Simulation summary

Q: What does vdW-DF-cx give for WTaS4 in P-6m2 (remark: doubtful: it includes the strain energy of another functional's geometry)?
A: The formation energy is -1.1 eV/atom.

Q: What does vdW-DF-C09 give for CoRh3 in Cmmm (remark: doubtful: it includes the strain energy of another functional's geometry)?
A: The formation energy is 0.3 eV/atom.

Q: What does PET-OMat-S+D3(BJ) (machine-learned potential) give for half-Heusler HfPtGe in F-43m?
A: The formation energy is -1.0 eV/atom.

Task: estimate the PBE+U result for CaNb2V2O11 in R-3m.
Answer: formation energy -2.8 eV/atom

Q: What does DFT-PBE give for Li4H3O3Cl in P21/m?
A: The formation energy is -1.6 eV/atom.

Q: What does LAK give for 2H-SiC in P63mc (started as wurtzite) (remark: doubtful: it includes the strain energy of another functional's geometry)?
A: The formation energy is -0.3 eV/atom.
When SiC (phase not stated) is measured, the formation enthalpy is -15 kcal/mol (298 K).

Task: estimate the rVV10 result for TiW2TaSi4 in Pmm2 (remark: doubtful: it includes the strain energy of another functional's geometry).
Answer: formation energy -0.1 eV/atom

Q: What does DFT-PBEsol give for Pb3HfTi2O9 in P4/mmm?
A: The formation energy is -2.4 eV/atom.

Q: What does DFT-r2SCAN give for Ba3Nb2SnO9 in P4/mmm (remark: doubtful: it includes the strain energy of another functional's geometry)?
A: The formation energy is -2.9 eV/atom.

Q: What does vdW-DF2 give for Sc2LuAlO6 in P-6m2 (remark: doubtful: it includes the strain energy of another functional's geometry)?
A: The formation energy is -3.6 eV/atom.

Q: What does DFT-PBEsol give for Al6N5P in P3m1?
A: The formation energy is -1.2 eV/atom.

Q: What does SevenNet-0 (machine-learned potential) give for ordered Zr0.5Ti0.5N in R-3m?
A: The formation energy is -1.7 eV/atom.

Task: estimate the PBE+U result for Mn2Zn2Nb2O9 in P-3c1.
Answer: formation energy -2.4 eV/atom

Q: What does PET-OMat-S (machine-learned potential) give for YInGaAs3 in C2/m?
A: The formation energy is -0.4 eV/atom.

Task: estimate the DFT (LDA) result for Sn2TiS6 in C2/m (remark: doubtful: it includes the strain energy of another functional's geometry).
Answer: formation energy -0.8 eV/atom

Task: estimate the MACE-MPA-0 (machine-learned potential) result for AgSbSe2 (silver antimony selenide) in P3m1.
Answer: formation energy -0.1 eV/atom
Experimentally, AgSbSe2 (Fm-3m) has a formation enthalpy of -91 kJ/mol, or -0.236 eV/atom (298 K, EMF).

Task: estimate the SevenNet-l3i5 (machine-learned potential) result for Na4ZnTe2Cl2 in I4/mmm.
Answer: formation energy -1.1 eV/atom

Q: What does optB88-vdW give for SnPb3TeSe3 in Cm (remark: doubtful: it includes the strain energy of another functional's geometry)?
A: The formation energy is -0.5 eV/atom.

Task: estimate the DFT-PBE result for ordered InP0.5As0.5 in P3m1.
Answer: formation energy -0.2 eV/atom

Q: What does SCAN give for TaMoCSi in R3m (remark: doubtful: it includes the strain energy of another functional's geometry)?
A: The formation energy is -0.2 eV/atom.

Task: estimate the revTPSS result for LaLuO3 (lanthanum lutetium oxide) in P3m1 (remark: doubtful: it includes the strain energy of another functional's geometry).
Answer: formation energy -3.5 eV/atom

Q: What does r2SCAN+rVV10 give for SnRuN2 in R3m (remark: doubtful: it includes the strain energy of another functional's geometry)?
A: The formation energy is 0.3 eV/atom.

Task: estimate the MACE-MPA-0 (machine-learned potential) result for Cu3In2ScO6 in C2/m.
Answer: formation energy -1.7 eV/atom

Task: estimate the vdW-DF-cx result for La2CoFeO6 in P4/mmm (remark: doubtful: it includes the strain energy of another functional's geometry).
Answer: formation energy -2.6 eV/atom